Computed values

## BaPd4F12 in Im-3m
r2SCAN results
partial DOS of Ba 5d states at E<sub>F</sub> per eV and Ba atom: 0.003
partial DOS of Pd 4d states at E<sub>F</sub> per eV and Pd atom: 0.37
partial DOS of F 2p states at E<sub>F</sub> per eV and F atom: 0.066

## Mg<sub>2</sub>RhGa<sub>3</sub> in P6<sub>3</sub>/mmc
r2SCAN results
partial DOS of Rh 4d states at E<sub>F</sub> per eV and Rh atom: 0.46
partial DOS of Ga 4s states at E<sub>F</sub> per eV and Ga atom: 0.058
partial DOS of Ga 4p states at E<sub>F</sub> per eV and Ga atom: 0.40

## Ba<sub>2</sub>InSn<sub>3</sub> in Fmmm
r2SCAN results
partial DOS of Ba 5d states at E<sub>F</sub> per eV and Ba atom: 0.58
partial DOS of In 5s states at E<sub>F</sub> per eV and In atom: 0.14
partial DOS of In 5p states at E<sub>F</sub> per eV and In atom: 0.44
partial DOS of Sn 5s states at E<sub>F</sub> per eV and Sn atom: 0.13
partial DOS of Sn 5p states at E<sub>F</sub> per eV and Sn atom: 0.41

## Y4Sc3S8 in C2/m
r2SCAN results
partial DOS of Y 4d states at E<sub>F</sub> per eV and Y atom: 0.52
partial DOS of Sc 3d states at E<sub>F</sub> per eV and Sc atom: 0.84
partial DOS of S 3p states at E<sub>F</sub> per eV and S atom: 0.059